According to rev-vdW-DF2, the band of the umbrella of CH3 bonded to Si (3 modes per cell) at the reacting site before the step O-SiMe3* + AlCl3 → O-AlCl2* + SiMe3Cl (earlier: SiMe3(NMe2) binds at O-H and loses NMe2 as HNMe2) on (101) surface of α-cristobalite SiO₂ with 4.9 Q³ silanols/nm² (1.6 nm² cell) (remark: such values missed their lab check in r2SCAN+rVV10) has a mean harmonic wavenumber weighted by IR intensity of 1243 1/cm.
According to r2SCAN+rVV10, the band of the twist of CH2 bonded to two Ir (one mode per cell) at the reacting site after the step Me* → CH2* + H* (earlier: Me is adsorbed alone) on bare Ir(111) surface (1.0 nm² cell) (remark: such values missed their lab check in r2SCAN+rVV10; other bonds also changed, which the equation doesn't show; the product may have lower forms) has a harmonic vibrational frequency of 646 1/cm and a harmonic freq. (deuterated, H → D) of 459 1/cm.
According to HSE06 at r2SCAN's lattice, the sulfur-hydrogen pair (S_{C}–Hᵢ) in cubic diamond (C) (charge 0, Cs symmetry, local vibrational mode: the highest of 3, mainly a stretch of S-H) has a harmonic frequency of 3160 1/cm.
At the RPBE at r2SCAN's lattice level, the boron-manganese pair (B_{Ga}–Mn_{Ga}) in wurtzite GaN (space group No. 186) (charge 0, C1 symmetry, local vibrational mode: the 2nd highest of 9) (remark: may lie within the host's longitudinal optical band) shows a harmonic frequency of 751 1/cm.
At the RPBE at r2SCAN's lattice level, the titanium-hydrogen pair (Ti_{Ga}–Hᵢ) in beta-Ga₂O₃ (charge +1, at a 6-fold site of Ga, C1 symmetry, local vibrational mode: the highest of 2, mainly a stretch of O-H) (remark: rough, as the stretch pulls hard on its neighbours) shows a harmonic frequency of 3141 1/cm.
At the r2SCAN meta-GGA level, the nitrogen-vacancy pair (N_{S}–V_{S}) in molybdenite (MoS₂) (space group No. 194) (2H polytype, at the measured lattice, charge -1, C3v symmetry, local vibrational mode: the highest of 2, 2-fold degenerate) shows a harmonic frequency of 657 1/cm, a harmonic vibrational frequency ω calculated with the smaller number of displacements used for comparing DFT functionals of 661 1/cm and a localised-mode wavenumber in the harmonic approximation for ¹⁵N rather than ¹⁴N on the defect's N site of 637 1/cm.
According to r2SCAN meta-GGA, the arsenic-carbon pair (As_{Ga}–C_{As}) in zinc blende GaAs (space group No. 216) (charge 0, C3v symmetry, local vibrational mode: the 2nd highest of 2) has a harmonic frequency of 438 1/cm, a harmonic vibrational frequency (64-site supercell, single k-point) of 442 1/cm and a harmonic LVM frequency (defect carbon as ¹³C instead of ¹²C) of 422 1/cm.
According to rev-vdW-DF2, the band of the skeletal bend at C bonded to Ni and O (mixed with the skeletal bend at Ni bonded to three C and three Ru; 2 modes per cell) at the reacting site after the step Ni(CO)4 → Ni(CO)3* + CO* on bare Ru(0001) surface (1.0 nm² cell) (remark: such values missed their lab check in r2SCAN+rVV10; the product may have lower forms) has a mean harmonic wavenumber weighted by IR intensity of 359 1/cm.